Computed values

With r²SCAN+rVV10, we obtain for the reaction MoO2Cl2 → MoOCl2* + O* at a full inhibitor layer of butylphosphonic acid (bound by BuPO3H2 → PC4H10O3* + ½ H2; 5.4 per nm²), less one molecule per cell, on bare Co(0001) (1.47 nm² cell) (remark: not checked against measurements; from a constrained structure, not a true saddle; the inhibitors move aside, over an unknown barrier; the top may be a constrained point on the way into the layer) an apparent activation energy relative to the separated reactants of -0.09 eV and a ΔE_TS, inhibited minus uninhibited surface, each at its best site of 1.92 eV.
Calculations on the reaction Ru(tmm)(CO)3 → Ru(tmm)(CO)2* + CO (Ru(tmm)(CO)3 = tricarbonyl(trimethylenemethane)ruthenium) at a full inhibitor layer of bis(dimethylamino)dimethylsilane (bound by SiMe2(NMe2)2 + H* → SiC4H12N* + C2H7N; 0.7 per nm²) on methylated amorphous SiO2 with 2.8 × 10¹⁴ Si-CH3/cm² and 1.4 × 10¹⁴ OH/cm² (SiOCH model) (1.45 nm² supercell) with optB88-vdW//r²SCAN+rVV10 (remark: not checked against measurements; a spectator ligand has slipped on or left its metal; from a constrained structure, not a true saddle; one patch of a glass that a learned potential made; the constraint may raise the top; the slab may have a lower form; the true top may be higher) yield an apparent activation energy relative to the separated reactants of 1.55 eV, an activation barrier relative to the adsorbed state of 2.36 eV and a ΔE_TS, inhibited minus uninhibited surface, each at its best site of 0.61 eV.
Calculations on the reaction Co(CO)3(NO) → Co(CO)2(NO)* + CO* on bare TiN(100) slab (1.16 nm² supercell) with RPBE//r²SCAN+rVV10 (remark: r2SCAN+rVV10 missed its lab check on barriers; from a constrained structure, not a true saddle; its electronic state is in doubt) yield an apparent activation energy relative to the separated reactants of 0.31 eV.
With optB88-vdW//r²SCAN+rVV10, we obtain for the reaction MoO2Cl2 → MoO2Cl* + Cl* at a full inhibitor layer of aniline (bound by aniline → aniline*; 1.3 per nm²) on bare Ir(111) (1.59 nm² cell) (remark: not checked against measurements) an apparent activation energy relative to the separated reactants of -2.31 eV, a ΔE_TS, inhibited minus uninhibited surface, each at its best site of -0.50 eV and a reaction energy with the products still adsorbed, referenced to the separated reactants of -2.53 eV.
Calculations on the reaction Ru(EtCp)(NC4H4) → Ru(NC4H4)* + EtCp* (Ru(EtCp)(NC4H4) = (ethylcyclopentadienyl)(pyrrolyl)ruthenium) on bare platinum(111) (1.07 nm² supercell) with RPBE//r²SCAN+rVV10 (remark: r2SCAN+rVV10 missed its lab check on barriers; crowded by its periodic images; its electronic state is in doubt) yield an apparent activation energy relative to the separated reactants of 1.40 eV and a highest barrier measured from an on-path minimum of 0.64 eV.
With r²SCAN+rVV10, we obtain for the reaction Hf(NMe2)4 → C8H23HfN4* + H* (by C-H scission, on the surface's metal atoms; Hf(NMe2)4 = tetrakis(dimethylamido)hafnium) at a full inhibitor layer of butanethiol (bound by BuSH → C4H9S* + ½ H2; 5.3 per nm²), less one molecule per cell, on O-precovered W(110) (θ = 0.5 ML, threefold hollows, 2×1 structure) (1.70 nm² supercell) (remark: not checked against measurements; the reference layer relaxed to a lower form) an apparent activation energy relative to the separated reactants of 1.25 eV, an activation barrier relative to the adsorbed state of 1.91 eV and a ΔE_TS, inhibited minus uninhibited surface, each at its best site of 3.65 eV.
Calculations on the reaction [C6H6N]* + InMe3 → Me* + [C6H6N]InMe2 (InMe3 = trimethylindium) at a full inhibitor layer of aniline (bound by aniline + OH* → C6H6N* + H2O; 4.2 per nm²) on amorphous HfO2 surface bearing 6.7 OH groups per nm² (1.19 nm² supercell) with ωB97M-V//r²SCAN+rVV10 (remark: not checked against measurements; one patch of a glass that a learned potential made) yield an apparent activation energy relative to the separated reactants of 1.04 eV, an activation barrier relative to the adsorbed state of 1.76 eV, a reaction energy with the products still adsorbed, referenced to the separated reactants of -0.24 eV and an overall reaction energy, separated reactants to separated products of 0.89 eV.
Calculations on the reaction Ru(chd)(CO)3 → Ru(CO)3* + chd* (Ru(chd)(CO)3 = tricarbonyl(1,3-cyclohexadiene)ruthenium) at a full inhibitor layer of acetylacetone (enol) (bound by Hacac → C5H7O2* + ½ H2; 2.7 per nm²) on bare Cu(111) (1.48 nm² cell) with optB88-vdW//r²SCAN+rVV10 (remark: not checked against measurements; from a constrained structure, not a true saddle; the inhibitors move aside, over an unknown barrier) yield an apparent activation energy relative to the separated reactants of 0.38 eV, an activation barrier relative to the adsorbed state of 0.87 eV and a ΔE_TS, inhibited minus uninhibited surface, each at its best site of 1.00 eV.
Calculations on the reaction N-H* + HfCl4 → N-HfCl3* + HCl at a full inhibitor layer of phenol (bound by phenol → C6H5O* + H*; 1.7 per nm²), less one molecule per cell, on amorphous Si3N4 with 4.3 NH2 and 4.3 NH per nm² (1.16 nm² cell) with HSE06-D3(BJ)//r²SCAN+rVV10 (remark: not checked against measurements; its edge-sharing tetrahedra may be unusually reactive; one patch of a glass that a learned potential made; the slab has a lower form) yield an apparent activation energy relative to the separated reactants of -1.92 eV, an activation barrier relative to the adsorbed state of 0.32 eV, a ΔE_TS, inhibited minus uninhibited surface, each at its best site of -0.42 eV and an overall reaction energy, separated reactants to separated products of -1.04 eV.
With rev-vdW-DF2//r²SCAN+rVV10, we obtain for the reaction [C6H5O3P]H* + MoCl5 → [C6H5O3P]MoCl4* + HCl at a full inhibitor layer of phenylphosphonic acid (bound by PhPO3H2 + OH* → PC6H6O3* + H2O; 3.6 per nm²) on amorphous Al2O3 surface bearing 7.2 OH groups per nm² (1.11 nm² supercell) (remark: not checked against measurements; one patch of a glass that a learned potential made; the slab has a lower form) an apparent activation energy relative to the separated reactants of 1.31 eV and an activation barrier relative to the adsorbed state of 2.15 eV.
Calculations on the reaction MoCl5 → MoCl4* + Cl* at a full inhibitor layer of aniline (bound by aniline + OH* → C6H6N* + H2O; 4.9 per nm²) on ZnO(0001) (wurtzite, hydroxylated, bridging OH 5.6/nm²) (1.44 nm² supercell) with rev-vdW-DF2//r²SCAN+rVV10 (remark: not checked against measurements; a structure isn't fully relaxed; from a constrained structure, not a true saddle; the polar slab has an unscreened field) yield an apparent activation energy relative to the separated reactants of 6.29 eV and a ΔE_TS, inhibited minus uninhibited surface, each at its best site of 10.06 eV.
With optB88-vdW//r²SCAN+rVV10, we obtain for the reaction Ru(EtCp)2 → C14H17Ru* + H* (by C-H scission; Ru(EtCp)2 = bis(ethylcyclopentadienyl)ruthenium) at a full inhibitor layer of imidazole (bound by imidazole → C3H3N2* + ½ H2; 4.4 per nm²), less one molecule per cell, on bare ruthenium(0001) (1.57 nm² supercell) (remark: not checked against measurements) an apparent activation energy relative to the separated reactants of -0.22 eV, an activation barrier relative to the adsorbed state of 0.80 eV, a ΔE_TS, inhibited minus uninhibited surface, each at its best site of 1.46 eV and a reaction energy with the products still adsorbed, referenced to the separated reactants of -0.27 eV.
Calculations on the reaction MoO2Cl2 → MoO2Cl* + Cl* at a full inhibitor layer of bis(dimethylamino)dimethylsilane (bound by SiMe2(NMe2)2 → SiC4H12N* + C2H6N*; 1.3 per nm²) on bare cubic TaN(100), distorted (1.54 nm² cell) with rev-vdW-DF2//r²SCAN+rVV10 (remark: not checked against measurements; from a constrained structure, not a true saddle; its electronic state is in doubt; the ideal slab's distortion is peculiar to this cell) yield an apparent activation energy relative to the separated reactants of -4.85 eV and a ΔE_TS, inhibited minus uninhibited surface, each at its best site of 0.07 eV.
Calculations on the reaction O-H* + Hf(NMe2)4 → O-Hf(NMe2)3* + HNMe2 (Hf(NMe2)4 = tetrakis(dimethylamido)hafnium) at a full inhibitor layer of aniline (bound by aniline + OH* → C6H6N* + H2O; 3.3 per nm²), less one molecule per cell, on hydroxylated hexagonal La2O3(0001) (10.0 OH/nm²) (1.20 nm² supercell) with optB88-vdW//r²SCAN+rVV10 (remark: not checked against measurements; the slab has a lower form; the surface has many forms, and lower ones may exist) yield an apparent activation energy relative to the separated reactants of 0.07 eV, an activation barrier relative to the adsorbed state of 1.23 eV, a ΔE_TS, inhibited minus uninhibited surface, each at its best site of 1.68 eV, a reaction energy with the products still adsorbed, referenced to the separated reactants of -0.92 eV and an overall reaction energy, separated reactants to separated products of -1.11 eV.
With HSE06-D3(BJ)//r²SCAN+rVV10, we obtain for the reaction Hf(NO3)4 → Hf(NO3)3* + NO3* on native cobalt oxide, modelled as wurtzite CoO(0001) with 5.7 bridging OH/nm² (1.40 nm² supercell) (remark: r2SCAN+rVV10 missed its lab check on barriers; a lower path may exist) an apparent activation energy relative to the separated reactants of -1.86 eV.
Calculations on the reaction Ru(CO)3(tmm·H)* + H2 → RuH(CO)3* + tmm·H2 on disordered RuO2 layer on Ru(0001), with 3.8 OH per nm² (a model of ruthenium's native oxide), carrying the product of O-H* + Ru(tmm)(CO)3 → O-Ru(CO)3(tmm·H)* (1.57 nm² cell) with optB88-vdW//r²SCAN+rVV10 (remark: not checked against measurements; a higher saddle may lie on the way; its electronic state is in doubt; one patch of a glass that a learned potential made) yield an apparent activation energy relative to the separated reactants of 1.10 eV.
Calculations on the reaction [C4H9S]* + MoO2(acac)2 → acac* + [C4H9S]MoO2(acac) (MoO2(acac)2 = bis(acetylacetonato)dioxomolybdenum) at a full inhibitor layer of butanethiol (bound by BuSH → C4H9S* + ½ H2; 5.9 per nm²), less one molecule per cell, on bare molybdenum(110) (1.54 nm² supercell) with r²SCAN+rVV10 (remark: not checked against measurements; from a constrained structure, not a true saddle; the top may be a constrained point on the way into the layer) yield an apparent activation energy relative to the separated reactants of 2.09 eV.